InGaZnO4 in the amorphous phase, O atom (bonded to 2 Ga and 1 Zn; 2.49 Å from the defect) at an O vacancy (charge 0; the missing O was bonded to 2 Ga and 2 Zn; nearest metals Ga at 1.4 Å, Zn at 1.6 Å, Zn at 2.3 Å, Ga at 2.4 Å and Zn at 3.5 Å); r2SCAN (remark: such values missed their lab check; a learned potential made the glass); quadrupole coupling C_Q of ¹⁷O 4.56 MHz; field-gradient asymmetry η 0.61